Computed values

## melt-quenched amorphous InGaZnO4 (quench rate 270 K/ps), O atom (bonded to 2 In and 2 Zn; 2.97 Å from the defect) at an O vacancy holding two H (charge 0; as two H on metals; the missing O was bonded to 2 In and 1 Ga; nearest metals Ga at 1.8 Å, In at 2.3 Å, Zn at 2.8 Å, In at 2.9 Å and Zn at 3.5 Å)
r²SCAN results
remark: not checked against measurements; a learned potential made the glass; includes a lasting rearrangement of the glass; with the core hole its sign may differ
initial-state O 1s binding-energy shift (relative to its element's mean in the defect-free film): 0.04 eV
initial-state O 1s binding-energy shift (relative to the same atom without the defect): 0.03 eV